Calculated properties

Crystal; Case; Functional; Remark; Core-level C 1s binding-energy shift (relative to C bonded to 3 H and C in gaseous CCTBA) [eV]; Initial-state part of the C 1s shift (relative to C bonded to 3 H and C in gaseous CCTBA) [eV]; Final-state (screening) part of the C 1s shift (relative to C bonded to 3 H and C in gaseous CCTBA) [eV]
α-cristobalite SiO2(101) with 4.9 single silanols per nm²; "C atom (in a molecule with no bond to the surface; bonded to 3 H and C; one of 3 alike) of intact adsorbed dicobalt hexacarbonyl tert-butylacetylene, coverage 0.61 per nm²"; r2SCAN ΔSCF on r2SCAN+rVV10 geometries; not checked against measurements; -0.64; -0.04; -0.60